Calculated properties

Compound & Space group & Case & Theory & Volume per atom [A^3/atom] \\
\hline
ZnHfO3 & R3c & -2% biaxial strain in the (11-20) plane & DFT-PBE & 11.6 \\
cubic Mg4TeO7 & #216 & -1.2% biaxial strain in the (001) plane & DFT-PBEsol & 13.2 \\